Simulation summary

formula & system & functional & remark & result \\
\hline
reaction Ru(EtCp)2* + H* → Ru(EtCp)* + EtCpH* on Ru(10-15) precovered with 11.8 H per nm² & 1.69 nm² cell, EtCpH: 1-ethylcyclopentadiene & harmonic transition-state theory on optB88-vdW//rev-vdW-DF2 & the same calculation in rev-vdW-DF2 missed its lab check on clean surfaces' barriers; an adsorbate's ring lies on the surface, and has nearly left its metal; an adsorbed state may be short-lived; the barrier may be too low, as DFT didn't follow the whole path; DFT didn't follow the whole path; may be too fast, as any rise to the separated fragments isn't counted & base-10 logarithm of the per-site forward rate constant in s⁻¹ at 200 °C and unit coverages 2.3; base-10 logarithm of the per-site forward rate constant in s⁻¹ at 300 °C and unit coverages 4.2; base-10 logarithm of the per-site forward rate constant in s⁻¹ at 400 °C and unit coverages 5.6 \\
the reaction Ir(acac)(CO)2* → Ir(CH3C(O)CC(CH3)O)(CO)2* + H* on Ir(211) precovered with 7.7 O per nm² & 1.82 nm² cell, acac: acetylacetonate & harmonic transition-state theory on RPBE//rev-vdW-DF2 & an adsorbed state may be short-lived; it may split as it lands; may be too fast, as any rise to the separated fragments isn't counted; the reactant is unbound in this method, so this means little & log10 k$_{fwd}$ (s⁻¹) at 200 °C 4.3; log10 k$_{fwd}$ (s⁻¹) at 300 °C 5.9; log10 k$_{fwd}$ (s⁻¹) at 400 °C 7.1 \\
CH$_{3}$OH* → CH$_{3}$* + OH* on C$_{6}$H$_{6}$-precovered Mo(110) (1.7 C$_{6}$H$_{6}$/nm²) & lateral cell area: 1.75 nm² & harmonic transition-state theory on optB88-vdW//rev-vdW-DF2 & the same calculation in rev-vdW-DF2 missed its lab check on clean surfaces' barriers; the program warned about an electronic state & log10 k$_{fwd}$ (s⁻¹) at 200 °C 5.1; log10 k$_{fwd}$ (s⁻¹) at 300 °C 6.6; log10 k$_{fwd}$ (s⁻¹) at 400 °C 7.7; log10 of the reverse rate constant in s⁻¹ at 300 °C, per site at unit coverages -9.4 \\
the reaction Rh(C2H4)2(acac)* → Rh(C2H4)(acac)* + C2H4* on Rh(100) & acac: acetylacetonate & harmonic transition-state theory on rev-vdW-DF2 & this method missed its lab check on barriers; DFT didn't follow the whole path & log10 k$_{fwd}$ (s⁻¹) at 200 °C 11.8; log10 k$_{fwd}$ (s⁻¹) at 300 °C 12.0; log10 k$_{fwd}$ (s⁻¹) at 400 °C 12.2; log10 of the reverse rate constant in s⁻¹ at 300 °C, per site at unit coverages 2.5; log10 of the reactive sticking coefficient at 300 °C 0.0 \\